Computed values

Crystal	Symmetry	System	Theory	Mean density of states in a window of roughly ±0.2 eV centred on EF [states/eV per atom]
Ta2NbW2C5	R-3m	at 10 GPa	PBE+rVV10L	0.321
LaYAu2Bi4	P4mm	-	DFT (r2SCAN)	0.380